Compound	Space group	System	Theory	Result	observed
YbAlSi	#109	-	r2SCAN	ΔH$_f$ -0.54 eV atom⁻¹	-
LiCoSeS	#156	-	HSE06	theoretical energy band gap 1.47 eV	-
GaPO$_4$ (gallium orthophosphate)	#82	-	r²SCAN+rVV10	static ε$_r$ 4.5	GaPO4 (P3121): static permittivity = 6.1 (along a, constant stress)
RbNaNb$_2$O$_6$	#146	-	r²SCAN, of the electrons alone, at long wavelengths	birefringence Δn 0.101; refractive index 2.210	-
Pt$_4$In$_4$Al	#166	-	r2SCAN	energy width of the hyperbolic regime 0.00 eV; CIELAB chroma 10; L* value 81; a* (redness/greenness) 1; b* 10; smallest eigenvalue of the plasma frequency tensor 5.39 eV	-
NaW3O9	P-3m1	wavelength: 633, thickness: 10	r2SCAN	smallest eigenvalue of the plasma frequency tensor 4.08 eV; width of the transparency window above the lowest plasmon 1.40 eV; optical reflectivity at a wavelength of 633 nm 1 %; Q$_{LSP}$ (−ε′/ε″) at 633 nm 0.00; L* value 30; a* (redness/greenness) -5	-
KBi(CO$_3$)$_2$	#15	-	HSE06	atomic volume 14.6 Å3/atom	-
defect chalcopyrite cadmium gallium selenide	-	-	r²SCAN+D4	ΔH$_f$ -0.74 eV atom⁻¹	-